Computed values

| compound | case | functional | remark | ΔH_298K for the reaction [eV] |
|---|---|---|---|---|
| reaction Ir(acac)(CO)2(g) + 9/4 N2H4(g) → Ir(s) + 4 CO(g) + 2 H2(g) + 9/4 N2(g) + 3 CH4(g) | acac: acetylacetonate | ωB97M(2) with measured sublimation enthalpies | the same calculation in ωB97M-V missed its lab check | -1.58 |
| reaction Ru(acac)2(CO)2(g) + 19/2 O2(g) → Ru(s) + 6 CO2(g) + 6 CO(g) + 7 H2O(g) | acac: acetylacetonate | CCSD(T) with measured sublimation enthalpies | - | -38.09 |
| TiBr4(g) + 6 SiH4(g) → TiSi2(s) + 4 SiH3Br(g) + 6 H2(g) | - | ωB97M-V with measured sublimation enthalpies and rev-vdW-DF2's formation energy of the solid | this method missed its lab check | -1.31 |
| reaction Mo(N(CH3)2)4(g) + 2 NH3(g) → Mo(s) + 2 CH3NCH2(g) + 4 CH3NH2(g) | - | CCSD(T) with measured sublimation enthalpies | - | 0.34 |
| reaction NiCp2(g) + 3 SiH2Cl2(g) → NiSi(s) + 2 SiCl2(g) + 5 C2H2(g) + 2 H2(g) + 2 HCl(g) | - | ωB97M-V with measured sublimation enthalpies and rev-vdW-DF2's formation energy of the solid | this method missed its lab check | 12.09 |
| reaction Ta(CH3)3Cl2(g) + 2 SiCl4(g) + 13/2 H2(g) → TaSi2(s) + 3 CH4(g) + 10 HCl(g) | - | ωB97M-V with measured sublimation enthalpies and rev-vdW-DF2's formation energy of the solid | this method missed its lab check | 3.58 |
| reaction Rh(acac)(CO)2(g) + 6 H2O(g) → Rh(s) + 3 CO2(g) + 4 CO(g) + 19/2 H2(g) | acac: acetylacetonate | ωB97M-V with measured sublimation enthalpies | this method missed its lab check | 4.83 |
| reaction Co(Me-amd)2(g) + Si2H6(g) → CoSi2(s) + HMe-amd(g) + CH3NCNCH3(g) + 1/2 C2H4(g) + 3 H2(g) | HMe-amd: N,N'-dimethylacetamidine, Me-amd: N,N'-dimethylacetamidinate | ωB97M(2) with measured sublimation enthalpies and rev-vdW-DF2's formation energy of the solid | the same calculation in ωB97M-V missed its lab check | -1.24 |